Q: What does ωB97X-D3(BJ) give for gaseous PtS2⁻ (doublet, anion of: platinum disulfide)?
A: The shortest Pt–S bond length (central atom to ligand) is 2.115 Å, the maximum centre-to-ligand Pt–S distance is 2.137 Å and the angle between two Pt–S bonds is 180 deg.